r²SCAN + spin-orbit coupling run on LaMn2Si2B (#123) finished: magnetocrystalline anisotropy constant = -0.49 MJ/m³, MCA energy = -0.14 meV per magnetic atom
r²SCAN + spin-orbit coupling run on Ni3CrSe2S2 (#35) finished: magnetocrystalline anisotropy constant = 0.014 MJ/m³, MCA energy = 0.0033 meV per magnetic atom
r²SCAN + spin-orbit coupling run on NbMnP2 (niobium manganese phosphide) (#62) finished: magnetocrystalline anisotropy constant = 0.081 MJ/m³, MCA energy = 0.030 meV per magnetic atom
r²SCAN + spin-orbit coupling run on Mn2FeAl3 intermetallic (#123) finished: magnetocrystalline anisotropy constant = 0.34 MJ/m³, MCA energy = 0.056 meV per magnetic atom, anisotropy field = 2.0 T, magnetic hardness parameter √(K/(μ₀M_s²)) = 1.51, theoretical maximum energy product = 37 kJ/m³
r²SCAN + spin-orbit coupling run on MnPd4PtAs (manganese palladium platinum arsenide) (#123) finished: magnetocrystalline anisotropy constant = -1.14 MJ/m³, MCA energy = -0.78 meV per magnetic atom
r²SCAN + spin-orbit coupling run on CrZnAl2 intermetallic (#123) finished: magnetocrystalline anisotropy constant = -0.059 MJ/m³, MCA energy = -0.021 meV per magnetic atom
r²SCAN + spin-orbit coupling run on Y2CoPd (P4/mmm) finished: magnetocrystalline anisotropy constant = -0.20 MJ/m³, MCA energy = -0.10 meV per magnetic atom
r²SCAN + spin-orbit coupling run on NiPd6In (P4/mmm) finished: magnetocrystalline anisotropy constant = 0.14 MJ/m³, MCA energy = 0.10 meV per magnetic atom
r²SCAN + spin-orbit coupling run on Rb2NaVF6 (rubidium sodium vanadium fluoride) (#166) finished: magnetocrystalline anisotropy constant = -0.16 MJ/m³, MCA energy = -0.15 meV per magnetic atom
r²SCAN + spin-orbit coupling run on V3InC (vanadium indium carbide) (#63) finished: magnetocrystalline anisotropy constant = 0.042 MJ/m³, MCA energy = 0.0060 meV per magnetic atom
r²SCAN + spin-orbit coupling run on Ti2VPt intermetallic (#131) finished: magnetocrystalline anisotropy constant = -1.13 MJ/m³, MCA energy = -0.43 meV per magnetic atom
r²SCAN + spin-orbit coupling run on W3FeB4 (Pmm2) finished: magnetocrystalline anisotropy constant = 0.55 MJ/m³, MCA energy = 0.27 meV per magnetic atom